α-cristobalite SiO2(101) with 4.9 single silanols per nm², reaction O-GaMe2* + glycol → O-GaMe(OCH2CH2OH)* + CH4 (co-reactant's ligand exchange; following O-H* + GaMe3 → O-GaMe2* + CH4; the grafted Ga is bonded to one O and one OH of the surface), 1.63 nm² cell by transition-state theory on rev-vdW-DF2//r2SCAN+rVV10 (remark: r2SCAN+rVV10 missed its lab check on barriers) → log_10 k(100 °C) for barrier crossing by the adsorbed reactant (k in s⁻¹) -2.6, log_10 k(200 °C) for barrier crossing by the adsorbed reactant (k in s⁻¹) 0.5, log_10 k(300 °C) for barrier crossing by the adsorbed reactant (k in s⁻¹) 2.5, log_10 k(400 °C) for barrier crossing by the adsorbed reactant (k in s⁻¹) 3.9